First-principles data

Ca2Ti2SnSiO10 in C2 (+1.5% biaxial strain in the (010) plane) was studied in DSH, where its computed minimum direct band gap equals 5.859 eV.

Within HSE06, AGSe (AgGaSe2) in P-4m2 (under uniaxial strain of +0.8% in the [110] direction) is found to have a computed minimum direct band gap of 0.921 eV. In experiments on unstrained AgGaSe2 (chalcopyrite, I-42d), the band gap is 1.8 eV (298 K, direct).

NaCaAt3 in P6_3/mmc (external pressure of 1 GPa) was studied in optB88-vdW, where its computed minimum direct band gap equals 1.530 eV.

Within LAK, CsNaHgSe2 in I-4m2 is found to have a computed minimum direct band gap of 1.007 eV.